Simulation summary

When CaHfZrN3 (space group P-3m1) is calculated with DFT (r2SCAN), the absolute reflectance anisotropy between polarizations at 555 nm is 15 points.

When cubic Cs2BaSb (space group F-43m) is calculated with DFT (r2SCAN), the absolute reflectance anisotropy between polarizations at 555 nm is 0 points.

We ran DFT (r2SCAN) on rhombohedral Sr7LaTa6V2O24 (space group R32) (wavelength: 555, thickness: 200) and found that its absolute reflectance anisotropy between polarizations at 555 nm is 4 points.

When Sc20Zr7N26 (space group R3m) (wavelength: 555, thickness: 200) is calculated with DFT-PBEsol, the absolute reflectance anisotropy between polarizations at 555 nm is 0 points.

We ran DFT (r2SCAN) on triclinic Ca6Ta7N14 (space group P-1) and found that its absolute reflectance anisotropy between polarizations at 555 nm is 9 points.

When Sc7Ti2TaN10 (space group C2/m) is calculated with DFT (r2SCAN), the absolute reflectance anisotropy between polarizations at 555 nm is 8 points.

When rhombohedral Ca3Sc2S5 (space group R-3m) (wavelength: 555, thickness: 200) is calculated with DFT (r2SCAN), the absolute reflectance anisotropy between polarizations at 555 nm is 15 points.

We ran r²SCAN+rVV10 on monoclinic GeTeCl2 (space group P2_1/m) and found that its absolute reflectance anisotropy between polarizations at 555 nm is 43 points.

When rhombohedral Ca2Th3P4 (space group R-3m) is calculated with DFT (r2SCAN), the absolute reflectance anisotropy between polarizations at 555 nm is 3 points.

When Cu2In9N8 (space group I-4m2) is calculated with DFT (r2SCAN), the absolute reflectance anisotropy between polarizations at 555 nm is 3 points.

When cubic ordered In2.5Ga0.5O4 (space group F-43m) is calculated with r²SCAN+rVV10, the absolute reflectance anisotropy between polarizations at 555 nm is 0 points.

When orthorhombic MgHf2N3 (space group Cmmm) is calculated with DFT (r2SCAN), the absolute reflectance anisotropy between polarizations at 555 nm is 32 points.

We ran DFT (r2SCAN) on trigonal Mg4Ti2O5N (space group P-3m1) and found that its absolute reflectance anisotropy between polarizations at 555 nm is 5 points.

We ran DFT (r2SCAN) on trigonal DyAl2C2 (space group P-3m1) and found that its absolute reflectance anisotropy between polarizations at 555 nm is 44 points.

When cubic KBaBi2O6 (space group Fm-3m) is calculated with r²SCAN+rVV10, the absolute reflectance anisotropy between polarizations at 555 nm is 0 points.

When MgTi2Ta2N5 (space group R-3m) is calculated with DFT (r2SCAN), the absolute reflectance anisotropy between polarizations at 555 nm is 11 points.

When tetragonal Sr2LaY2Se4I2 (space group I4mm) is calculated with r²SCAN+rVV10, the absolute reflectance anisotropy between polarizations at 555 nm is 4 points.

We ran DFT (r2SCAN) on trigonal TbAl2C2 (space group P-3m1) and found that its absolute reflectance anisotropy between polarizations at 555 nm is 40 points.

We ran DFT (r2SCAN) on tetragonal Ba3FeMo2O9 (space group P4/mmm) (wavelength: 555, thickness: 200) and found that its absolute reflectance anisotropy between polarizations at 555 nm is 2 points.

When rhombohedral Ba4Bi3HgO12 (space group R-3) is calculated with r²SCAN+rVV10, the absolute reflectance anisotropy between polarizations at 555 nm is 3 points.

We ran r²SCAN+rVV10 on trigonal Ca2Y3Te4Cl2 (space group P-3m1) and found that its absolute reflectance anisotropy between polarizations at 555 nm is 2 points.

We ran DFT (r2SCAN) on monoclinic Li3Ti4O8 (space group Cm) and found that its absolute reflectance anisotropy between polarizations at 555 nm is 57 points.

When orthorhombic Mo3O7F2 (space group Amm2) is calculated with DFT (r2SCAN), the absolute reflectance anisotropy between polarizations at 555 nm is 24 points.

When cubic Nd7ThB48 (space group Pm-3m) is calculated with DFT (r2SCAN), the absolute reflectance anisotropy between polarizations at 555 nm is 0 points.

We ran DFT (r2SCAN) on cubic YMg3Hf12C4N12 (space group Im-3m) and found that its absolute reflectance anisotropy between polarizations at 555 nm is 0 points.

When monoclinic Sc5HfTi2N8 (space group P2/m) is calculated with DFT (r2SCAN), the absolute reflectance anisotropy between polarizations at 555 nm is 1 points.

We ran DFT (r2SCAN) on orthorhombic Cs6GaO3 (space group Immm) (wavelength: 555, thickness: 200) and found that its absolute reflectance anisotropy between polarizations at 555 nm is 2 points.